Computed values

CsTl2TaSe4 (I-42m) was studied in GAM, where its calculated lowest direct bandgap equals 2.329 eV.
Cd7STe6 (R3m) (+1% biaxial strain in the (0001) plane) was studied in HSE, where its a-axis lattice constant equals 4.618 Å, its lattice constant c equals 77.86 Å, its calculated density equals 5.488 g/cc, its mean nearest-neighbour distance equals 2.787 Å, its smallest first-neighbour distance of sulfur equals 2.554 Å and its longest S–X distance (X = first-shell neighbor) equals 2.733 Å.
Within HSE, Ag$_3$Cu$_3$Sn$_2$ (Pmmm, orthorhombic) is found to have a mean atomic volume of 16.9 Å³/atom.
Within SevenNet-l3i5+D3(BJ) (machine-learned potential), ordered Cd$_{0.6}$Mg$_{0.4}$Se$_{0.8}$Te$_{0.2}$ (Imm2, orthorhombic) is found to have a mean atomic volume of 28.6 Å³/atom.
Within BEEF-vdW, Ni$_3$PtPd$_3$Al (C2/c, monoclinic) is found to have a net spin moment of 0.21 Bohr magnetons per atom.
Nb$_2$AuC (P6$_3$/mmc, hexagonal) ((11$\bar{2}$0) biaxial strain, ε = +3%) was studied in PBEsol+DMFT, where its long-time d-shell moment in the paramagnet (maximum over sites) equals 0.070 Bohr magnetons, its largest instantaneous d-shell magnetic moment equals 1.698 Bohr magnetons and its ratio of the quasiparticle effective mass to the band mass equals 1.078.
C$_7$H$_6$N$_2$ (P2$_1$, monoclinic) (external pressure of 0.5 GPa) was studied in LDA (remark: doubtful), where its CBM effective mass equals 3.12 m_0.
Cd$_2$Mg$_4$S$_3$Se$_3$ (P3m1, trigonal) was studied in PET-MAD-S 1.6+D3(BJ) (machine-learned potential) (remark: without LO-TO splitting), where its maximum zone-center phonon frequency (no LO-TO splitting) equals 385 cm^-1.
Within PET-OMAD-S+D3(BJ) (machine-learned potential), HfW$_2$Se$_8$ (P$\bar{3}$m1, trigonal) (remark: doubtful: it relaxed to a cell whose proportions differ from the given one's by over 8%) is found to have a mean atomic volume of 26.0 Å³/atom.
Within rVV10, C$_{10}$H$_{18}$Br$_2$N$_4$S$_2$Sn (P$\bar{1}$, triclinic) (+2.4% strain along [010], no Poisson relaxation) is found to have an axial stress under uniaxial loading (tensile positive) of 0.574 GPa.
Within HLE16, KBa$_2$O$_6$I (R$\bar{3}$, rhombohedral) (uniaxial strain ε = +0.8% along [11$\bar{2}$0]) is found to have a CBM effective mass of 1.18 m_0.
LiCuIn2Se2S2 (C2) was studied in PET-OMAD-S+D3(BJ) (machine-learned potential), where its bulk modulus equals 54 GPa.
Ge2Se5 (C2/m) was studied in GGA-PBEsol (remark: doubtful: the gap is so narrow that the bands may be inverted), where its CBM effective mass equals 0.15 m_0.
Within HSE06+D3(BJ), C$_6$H$_4$Br$_2$O$_2$S (Pc, monoclinic) ((001) biaxial strain, ε = -2%) is found to have a calculated lowest direct bandgap of 4.120 eV and a m$_h$* (harmonic average over directions) of 3.994 m_0.
Zr$_4$Pd$_3$Au (Pm, monoclinic) was studied in r²SCAN, where its a-axis lattice constant equals 5.515 Å, its unit-cell parameter b equals 4.410 Å, its lattice constant c equals 6.361 Å, its calculated density equals 9.457 g/cc, its mean nearest-neighbour distance equals 2.806 Å and its cell angle beta (conventional cell) equals 90.02 deg.
Within MACE-MPA-0 (machine-learned potential), La$_2$ZnPtO$_6$ (C2/m, monoclinic) is found to have a lowest zone-center optical phonon frequency (negative if imaginary) of 84.93 cm^-1.
Within HSE, ordered Al$_{0.25}$In$_{0.75}$P$_{0.25}$Sb$_{0.625}$As$_{0.125}$ (Cm, monoclinic) (remark: doubtful: it includes the strain energy of another functional's geometry) is found to have an E$_f$ of -0.26 eV/atom.
Within r2SCAN+D3(BJ), HfZr$_2$Se$_3$Te$_2$S (Cm, monoclinic) is found to have an a-axis lattice constant of 14.44 Å, a unit-cell parameter b of 3.823 Å, a lattice constant c of 9.446 Å, a calculated density of 5.936 g/cc, a mean nearest-neighbour distance of 2.676 Å and a cell angle beta (conventional cell) of 108.3 deg.
Within optB88-vdW+SOC, SrCoMgGa$_2$ (P4/mmm, tetragonal) is found to have a calculated electronic band gap of 0.00 eV.
Within r²SCAN, Ba$_6$SnO$_8$ (Fm$\bar{3}$m, cubic) is found to have a bulk modulus of 79 GPa.
Within HSE06+D3, trifluoroiodomethane (CIF$_3$) (Cmc2$_1$, orthorhombic) ((010)-plane biaxial strain: +1.5%, cell clamped out of plane) is found to have a calculated electronic band gap of 4.79 eV.
C2H7N3S2 (P-1) was studied in HSE06+D3 (remark: doubtful: two programs disagree under rVV10), where its m$_h$* (harmonic average over directions) equals 4.619 m_0.
carbon dioxide (CO$_2$) (Pbcn, orthorhombic) (external pressure of 8 GPa) was studied in LDA (remark: doubtful: the pseudopotential, basis or grid may have caused an error), where its calculated electronic band gap equals 6.77 eV.
Within LDA, C$_3$H$_5$N$_9$ (P$\bar{1}$, triclinic) (external pressure of 3 GPa) is found to have a CBM effective mass of 1.77 m_0.
alpha-ThSi2-type lanthanum disilicide (I4$_1$/amd, tetragonal) was studied in GGA-PBEsol, where its calculated density equals 5.135 g/cc, its mean nearest-neighbour distance equals 2.604 Å, its a-axis lattice constant equals 4.279 Å, its lattice constant c equals 13.78 Å and its La-site bond length averaged over the 12 nearest neighbours equals 3.204 Å. As measured, it has a density of 5 g/cm³ (tetragonal, ThSi2 type) and a = 4.31, c = 13.8 Å (β, α-ThSi2 type).
Within rMS-RPBEl, Ti$_2$WAl$_2$ (C2/m, monoclinic) ((001) biaxial strain, ε = -1.2%) is found to have a calculated electronic band gap of 0.00 eV.
Within GAM, Ti$_2$Nb$_4$Ni$_9$ (Cm, monoclinic) is found to have a density of electronic states g(E) within roughly 0.4 eV on either side of the Fermi level of 1.026 states/eV per atom.
Within GGA-PBEsol, KLaSSe (R3m, rhombohedral) is found to have a lowest zone-center optical phonon frequency (negative if imaginary) of 93.71 cm^-1.
Cu$_6$InSn (P$\bar{6}$m2, hexagonal) ((0001) biaxial strain, ε = +1.5%) was studied in r²SCAN, where its a-axis lattice constant equals 5.580 Å, its lattice constant c equals 4.226 Å, its calculated density equals 8.959 g/cc, its mean nearest-neighbour distance equals 2.618 Å, its smallest first-neighbour distance of copper equals 2.578 Å and its longest Cu–X distance (X = first-shell neighbor) equals 3.002 Å.
HfVO$_4$ (C2/m, monoclinic) was studied in PET-OMat-S (machine-learned potential), where its lowest zone-center optical phonon frequency (negative if imaginary) equals 83.20 cm^-1.
Within PET-OMAD-S+D3(BJ) (machine-learned potential), ruthenium tetroxide (RuO$_4$) (C2/c, monoclinic) ((100) biaxial strain, ε = -2%) is found to have a ΔE vs. the undeformed cell of 0.910 meV atom⁻¹ and an average in-plane stress (σ$_{xx}$ + σ$_{yy}$)/2 (tensile > 0) of -0.491 GPa.
Ti2GaN (P63/mmc) (+0.75% uniaxial strain along [0001]) was studied in HSE, where its mean atomic volume equals 12.8 Å³/atom.